diamond cubic Si [No. 227], Sn–Fe complex (Sn_{Si}–Fe_{i}), charge +1, spin 3/2, about C2v symmetry, nucleus: Si with 4 Si at 2.35 to 2.39 Å and 1 Fe at 2.79 Å, 2.79 Å from the atom with the most spin
functional: r2SCAN on HSE06 geometries
remark: the isotropic part lacks core polarization
isotropic ²⁹Si hyperfine coupling a: -3.06 MHz
axial ²⁹Si hyperfine coupling b (A∥ = a + 2b): 0.96 MHz